r2SCAN run on monoclinic Ta₂NiP(101̄) (P2₁/m, No. 11), non-spin-polarized finished: γ_surf = 2.8 J m⁻²